DFT results

formula & symmetry & method & theoretical band gap [eV] \\
\hline
cubic Ca$_{3}$Ir$_{4}$Sn$_{4}$ & I-43m, No. 217 & r2SCAN+SOC & 0.0 \\
rhombohedral GeSb$_{3}$ & R-3m, No. 166 & HSE06 hybrid DFT & 0.0 \\